First-principles data

formula, symmetry, system, functional, remark, directionally averaged hole effective mass (harmonic mean) [m_0]
Mo3WSe2Te6, Imm2, shear strain of +0.75% between the [001] and [100] directions, rVV10, doubtful, 1.337
Pb2MgMoO6, I4/m, -, GGA-PBE, doubtful, 0.753